First-principles data

At the ωB97X-D3(BJ) level, the transition state for the abstraction channel leading to Al(CH3CH)(C2H5)2 + CHF3 in the gas-phase reaction of Al(C2H5)3 with CF3 (doublet path) shows a bond-breaking C···H distance of 1.25 Å, a C-H Mayer bond order (breaking bond) of 0.60, a length of the forming C–H bond of 1.50 Å and a MBO(C···H) for the bond being formed of 0.37.
According to PBEsol ΔSCF on r2SCAN+rVV10 geometries, a C atom (in C5H7O2; bonded to O and 2 C; one of 2 alike) of reacted acetylacetone (enol) (split into C5H7O2 (on Ga) and H (on O)) on hydroxylated β-Ga2O3(010) surface with 5.8 terminal and 5.8 bridging OH groups per nm² (coverage 0.73 per nm²) (remark: its lab check passed, but had no case like this; other products may be lower) has a binding energy Eb of the carbon 1s level with respect to the vacuum level of the surface without adsorbates (calibrated to one measured line) of 291.99 eV.
At the r2SCAN ΔSCF on HSE06 geometries level, an O atom (bonded to 1 Si at 1.60 Å and 1 Sb at 2.01 Å with an angle of 112°; bonded to the added Sb; 2.9 Å into the amorphous SiO2 from the interface at the Si face (0001) of 4H-SiC) at a Si dangling bond (backed by three O) with Sb in place of the Si (charge 0; 4.8 Å into the amorphous SiO2 from the interface at the Si face (0001) of 4H-SiC) in a stack of SiO2 on the basal planes of 4H-SiC (remark: atoms' shifts narrowly missed their lab check; one small model of the interface) shows a ΔBE (O 1s, same atom, with defect minus without) of -1.00 eV.
According to DFT-r2SCAN, SiGe (F-43m) with Mn on 3.12% of the Ge sites (7.3×10²⁰ cm⁻³) (ordered alloy, periodic array of neutral dopants, at the undoped r2SCAN lattice) (remark: not checked against measurements) has a mean lattice strain Δa/a on cell relaxation of 0.044 %, a dopant-induced linear strain normalized to dopant density of 0.60 Å^3 and a calculated energy gap change attributable purely to doping-induced lattice strain of 0.002 eV.
At the DFT-PBEsol level, the band of the symmetric C-H stretch of CH3 bonded to Si (3 modes per cell) at the reacting site after the step N-H* + SiMe3(NMe2) → N-SiMe3* + HNMe2 on aminated monoclinic HfO2(001) with 3.8 bridging NH2 and 3.8 bridging OH per nm² (1.1 nm² cell) (remark: not checked against measurements; the product may have lower forms) shows an absolute IR intensity A per cell (E-field perpendicular to the surface) of 3.0 km/mol.
According to binary-encounter-Bethe (BEB) theory on G0W0 levels//ωB97X-D3(BJ), gaseous Mn(MeCp) (name: (methylcyclopentadienyl)manganese) (remark: not checked against measurements) has a peak electron-impact total ionization cross section (TICS) of 18.8 Å² and an electron impact energy at maximum σ_ion of 72 eV.
At the HSE06 on r2SCAN+rVV10 geometries level, wurtzite AlN with Sr on 8.33% of the cation sites and Ti on 8.33% of the cation sites (stress-free, one quasi-random Al40Sr4Ti4N48 cell, uniform polarization reversal through the layered hexagonal structure) (remark: not checked against measurements) shows a ferroelectric switching energy barrier of 259.5 meV per formula unit.
At the RPBE on r2SCAN geometries level, vacancy-assisted manganese migration in AuAl2 in Fm-3m (on Al's site, paired with a vacancy of Al) (remark: not checked against measurements) shows a solute–vacancy binding energy (positive = attractive) of 0.02 eV.
At the transition-state theory on r2SCAN+rVV10 level, the reaction O-H* + InMe2(dmp) → O-InMe(dmp)* + CH4 (first ligand exchange; dmp = 3-dimethylaminopropyl) on hydroxylated rutile SnO2(110) (4.7 terminal OH nm⁻², 4.7 bridging OH nm⁻²) (1.29 nm² cell) (remark: this method missed its lab check on barriers; a barrierless path may exist; a higher saddle may lie on the way; other bonds change too; sensitive to the slab's thickness) shows a log10 of the rate coefficient in s⁻¹ for crossing the barrier out of the adsorbed state at 100 °C of 9.7, a log10 of the rate coefficient in s⁻¹ for crossing the barrier out of the adsorbed state at 200 °C of 10.2, a log10 of the rate coefficient in s⁻¹ for crossing the barrier out of the adsorbed state at 300 °C of 10.6 and a log10 of the rate coefficient in s⁻¹ for crossing the barrier out of the adsorbed state at 400 °C of 10.9.
At the r2SCAN+rVV10 level, polar orthorhombic (Pca21) ZrO2 with Ce on 12.5% of the cation sites (clamped to the polar phase's (111) plane at +2% biaxial strain, in its own lowest orientation, one quasi-random Zr28Ce4O64 cell) shows a mean Ce charge state from Bader partitioning, positive for electron loss of 2.41 e, a mean Zr charge state from Bader partitioning, positive for electron loss of 2.69 e and a mean O charge state from Bader partitioning, positive for electron loss of -1.33 e.
At the RPBE level, diffusion of the pair of substitutional P and a vacancy on Si sites along the (103)[010] symmetric tilt grain boundary in C11b MoSi2 (remark: not checked against measurements) shows a defect segregation energy with respect to bulk MoSi2 (negative = bound) of -1.32 eV.
According to r2SCAN+rVV10, a gain peak (mostly the bend of OH bonded to Si) in the infrared difference spectrum (after less before, reacting groups only, field normal to the surface, 20 cm-1 line width) of the step O-H* + Si(nPr)(OMe)3 → O-Si(OMe)3* + C3H8 on a-SiO2 surface at a coverage of 4.1 OH/nm² (1.5 nm² cell) (remark: not checked against measurements; one small patch, and a learned potential made the glass; the product may have lower forms) has a ΔIIR gained per cell (equal-height single line) of 42 km/mol.
According to r2SCAN on r2SCAN+rVV10 geometries, an unsupported 6-cation-layer HfO2 (-111) slab cleaved from the monoclinic P21/c phase (with 2 H2O taken up on each face, doped with 2 Gd for Hf and 1 O vacancy per 44 Å² cell, dopants in the outermost cation layer) (remark: not checked against measurements; sensitive to the arrangement of H) has a change in vacuum-level offset upon doping (face nearer the dopants minus far face) of -1.49 eV.
According to B3LYP-D4/C-PCM, the SiH2(GeH3)-OH cluster model of SiGe at the intermediate of its aqueous Si-O bond cleavage by HF with H3O⁺ (3 further explicit waters, etchant at 1 mol/L, its parts already together, associative path; at this point: adduct) has a silicon–oxygen separation along the bond to the leaving group of 2.332 Å, a Si–F distance to the incoming group of 1.685 Å and a bond angle between the newly attached and departing groups of 175 °.
At the DFT-HSE06 level, Cu on Ge's site in diamond-cubic Ge in Fd-3m (at the measured lattice, charge -1, spin 1, about C3v symmetry, nucleus: Cu with 4 Ge at 2.31 to 2.35 Å, part of the defect and with the most spin) (remark: transition-metal guests' couplings missed their lab check; the ground state is unsure; probably depends on the cell's size; sensitive to the k-mesh; much of the isotropic part may be the PAW potential's error; rough, as it's sensitive to the k-mesh; the orbital term is left out, and may be large) shows a ⁶³Cu A-tensor eigenvalue with the smallest absolute value of -15.9 MHz, a ⁶³Cu hyperfine A-tensor eigenvalue with the second-largest absolute value of -15.9 MHz, a ⁶³Cu principal hyperfine coupling constant (largest in magnitude) of -92.5 MHz and a core-electron part A1c of the ⁶³Cu contact hyperfine coupling of -15.0 MHz.
At the HSE06 on r2SCAN geometries level, an In atom (bonded to 5 O; 3.14 Å from the defect) at an O vacancy (charge +2; the missing O was bonded to 3 In; nearest metals In at 2.3 Å, In at 2.5 Å, In at 2.8 Å, In at 3.0 Å and In at 3.1 Å) in amorphous mixed oxide of indium, gallium and zinc in the atomic proportions 4:1:1 (remark: such values missed their lab check, which had only other elements; a learned potential made the glass) shows a ¹¹⁵In NQCC (C_Q) of 311 MHz.
According to binary-encounter-Bethe (BEB) theory on G0W0 levels//ωB97X-D3(BJ), gaseous AsF2Cl (name: chlorodifluoroarsine) (remark: this method missed its lab check) has a peak electron-impact total ionization cross section (TICS) of 8.56 Å².
According to CCSD(T)//ωB97X-D3(BJ), the gas-phase protolysis SiCl4 + CH3C(O)OH → SiCl3OC(CH3)(O) + HCl (remark: the same calculation in ωB97M-V missed its lab check on activation energies; part of the path wasn't followed, so the barrier may be higher) has a singlet TS enthalpy relative to isolated reactants (T = 298 K) of 66.2 kJ/mol.
According to HSE06 on r2SCAN geometries, ZnSe:Br (F-43m, [Br] = 1.4×10²¹ cm⁻³, 6.25% of the Se sublattice) (periodic array of neutral dopants, at the undoped r2SCAN lattice, no spin-orbit coupling) (remark: this method missed its lab check; the sampled k-points may miss some valleys) has an optical band gap widening (undoped host, same electron concentration, jellium background) of 1.495 eV, an optical effective mass m*_opt of the dopant-free host with as many extra electrons and a uniform neutralizing background of 0.388 m₀ and an unscreened ħω_p (undoped host, same electron count, jellium background) of 2.21 eV.
According to harmonic transition-state theory on r2SCAN+rVV10//rev-vdW-DF2, the Langmuir–Hinshelwood reaction between Al(CH3CH(CH2)CH3)3* and RuF5* yielding Al(CH3CH(CH2)CH3)3F* and RuF4* on the Al/Ru-terminated RuAl(110) slab (remark: the same calculation in rev-vdW-DF2 missed its lab check on barriers; close to its periodic image, so may depend on the cell's size; the slab's lower magnetic state isn't used; further bonds break past the saddle) has a log10 of the forward rate constant in site⁻¹ s⁻¹ at 200 °C and unit coverages of 8.0, a log10 of the forward rate constant in site⁻¹ s⁻¹ at 300 °C and unit coverages of 8.7 and a log10 of the forward rate constant in site⁻¹ s⁻¹ at 400 °C and unit coverages of 9.2.
At the HSE06 on r2SCAN geometries level, the 24 In atoms in amorphous In-Ga oxide (In:Ga = 1:2) (defect-free, quenched sample 5) (remark: such values missed their lab check, which had only other elements; a learned potential made the glass) shows an overall mean magnitude of the ¹¹⁵In NMR quadrupolar coupling C_Q of 234 MHz, a mean absolute ¹¹⁵In C_Q of the 15 InO5 sites of 232 MHz and a mean absolute ¹¹⁵In C_Q of the 9 InO6 sites of 238 MHz.
At the r2SCAN+rVV10//rev-vdW-DF2 level, the reaction SiH3Cl* → SiH2Cl* + H* on Si-terminated tetragonal WSi2(112) precovered with 4.0 N(CH3)2 per nm² (1.24 nm² cell) (remark: not checked against measurements) shows a reaction energy with each species adsorbed separately of -0.75 eV.
At the DFT-HSE06 level, a V_O defect in the vicinity of the interface between Al2O3 and the As-terminated (001) surface of In0.5Ga0.5As (5.2 Å into the amorphous Al2O3 from interface 1, the upper As-terminated (001) face of In0.5Ga0.5As against Al2O3, total charge 0, reaction: the O vacancy + H2 → 2 H on its cations) (remark: one path at one site in one model; not checked against measurements) shows an energy barrier from the initial state to the transition state of 0.39 eV, a reverse barrier of 1.83 eV and a reaction energy, ΔE of -1.44 eV.
According to RPBE//rev-vdW-DF2, CH3F/Ni2Al3(10-11) (Al-terminated) (remark: the same calculation in rev-vdW-DF2 missed its lab check) has a surface binding energy of the adsorbate, Eb (negative if bound) of -0.01 eV and a formation energy referenced to gas-phase CH4, HF and H2 of 1.20 eV.
At the r2SCAN+rVV10 level, a single Zn adatom on Mg(0001) (remark: this method missed its lab check on metal adatoms) shows an atomic adsorption energy with respect to the isolated atom (negative means binding) of -0.616 eV.
At the PBEsol ΔSCF on r2SCAN+rVV10 geometries level, a surface Ta atom (bonded to 5 N, and to Si of the adsorbate; 0.5 Å below the adsorbate-free surface's top heavy atom) beside intact adsorbed SiF4 on bare cubic TaN(100), distorted (coverage 0.65 per nm²) (remark: its lab check passed, but had no case like this; the thin slab distorts; the surface is metastable, as it has a lower form; partly dissociated, with a bond stretched by over 18%; the slab is probably too thin, so it may be 0.4 eV off) shows a XPS chemical shift of Ta 4f7/2 from the substrate component of -0.33 eV.
According to ωB97M-V//ωB97X-D3(BJ), the protonolysis reaction Ta(CH3)(NH2)2Cl2(g) + NH3(g) → Ta(NH2)3Cl2(g) + CH4(g) (remark: this method missed its lab check on transition metals' reaction enthalpies) has a reaction enthalpy ΔHr (298 K) of -103.6 kJ/mol, a Gibbs free energy of the products relative to the reactants at 100 °C and 1 bar of -94.3 kJ/mol, a Gibbs free energy of the products relative to the reactants at 200 °C and 1 bar of -92.1 kJ/mol, a Gibbs free energy of the products relative to the reactants at 300 °C and 1 bar of -89.9 kJ/mol and a Gibbs free energy of the products relative to the reactants at 400 °C and 1 bar of -87.8 kJ/mol.
At the rev-vdW-DF2 level, the band of the rock of CH3 bonded to N (mixed with the antisymmetric N-C stretch of CH3 bonded to N; the 2nd highest in wavenumber of 3 such; 4 modes per cell) at the reacting site after the step Si-H* + Hf(NMe2)4 → Si-Hf(NMe2)3* + HNMe2 on 4H-SiC(0001), with one H on each top Si atom (1.0 nm² cell) (remark: not checked against measurements; the product may have lower forms) shows an absolute IR intensity A per cell (E-field perpendicular to the surface) of 8.0 km/mol.
At the DFT-r2SCAN level, oxygen vacancy near the HfO2/Ge(001) interface (0.2 Å into the amorphous HfO2 from interface 2, the lower (001) face of Ge against HfO2, at a site bonded to 2 Ge + 1 Hf) (remark: one site in one model; includes a wider rearrangement of the stack; the same calculation in HSE06 missed its lab check) shows a defect effective U parameter centered on charge state -1 of -0.58 eV.
At the HSE06 ΔSCF on r2SCAN geometries level, an O atom (neighbours Zn at 1.98 Å (which has 4 O), In at 2.05 Å (4 O), In at 2.22 Å (6 O); 2.28 Å from the defect) at an O vacancy (charge +2; the missing O was bonded to 3 In and 1 Zn; nearest metals Zn at 2.1 Å, In at 2.2 Å, In at 2.4 Å, In at 2.6 Å and In at 3.5 Å) in amorphous mixed oxide of indium, gallium and zinc in the atomic proportions 2:1:3 (remark: not checked against measurements; a learned potential made the glass; includes a lasting rearrangement of the glass; without the cell's charged background, about 0.2 eV higher per unit of positive charge) shows an O 1s BE shift vs. mean O BE of the defect-free film of 0.42 eV.
According to HSE06 on r2SCAN geometries, an In atom (bonded to 6 O at 2.09 to 2.35 Å) in amorphous mixed oxide of indium, gallium and zinc in the atomic proportions 5:1:3 (defect-free, quenched sample 6) (remark: such values missed their lab check, which had only other elements; a learned potential made the glass) has a ¹¹⁵In NQCC (C_Q) of -254 MHz.
At the LC-ωPBE-D3(BJ)/SMD//B3LYP-D4 with no outer waters level, the aqueous conversion of [Mn(SO4)(OH)(H2O)4]⁻ (distorted octahedral, sextet, ligand bound by 1 sulfuryl O) to [Mn(SO4)(OH)(H2O)3]⁻ (trigonal bipyramidal, sextet, ligand bound by 1 sulfuryl O) (balanced by liquid water; ligand, in any protonation state: sulfate) (remark: not checked against measurements) shows a ΔG⦵ at 25 °C of -12.1 kJ/mol.